DFT results

## gaseous ClO3F⁺, doublet, cation of: fluorotrioxochlorine
ωB97X-D3(BJ) results
maximum bond angle θ(O-Cl-O): 123 deg